Simulation summary

At the optB88-vdW on rev-vdW-DF2 geometries level, an ordered monolayer of the sulfonic acid C6H6O3S (R-SO3H → RSO3* + ½ H2, R = phenyl) on clean W(110) (4.04 molecules per nm², 2 per cell) (remark: not checked against measurements; noisy by about 0.05 eV) shows a WF of the uncoated surface of 5.07 eV. According to optB88-vdW on rev-vdW-DF2 geometries, an ordered monolayer of the alcohol C18H38O (R-OH → RO* + ½ H2, R = octadecyl) on clean Mo(110) (3.58 molecules per nm², 1 per cell) (remark: not checked against measurements; noisy by about 0.05 eV) has a WF of the uncoated surface of 4.84 eV. At the optB88-vdW on rev-vdW-DF2 geometries level, an ordered monolayer of the phosphonic acid C10H6F17O3P (R-PO(OH)2 → RPO3H* + ½ H2, R = 1H,1H,2H,2H-perfluorodecyl) on bare Cu(111) (3.64 molecules per nm², 2 per cell) (remark: not checked against measurements; noisy by about 0.05 eV) shows a WF of the uncoated surface of 5.06 eV. According to optB88-vdW on rev-vdW-DF2 geometries, an ordered monolayer of the alkyne C14H26 (R-C≡CH → RCC* + ½ H2, R = dodecyl) on clean Ru(0001) (4.54 molecules per nm², 2 per cell) (remark: not checked against measurements; noisy by about 0.05 eV) has a WF of the uncoated surface of 5.32 eV.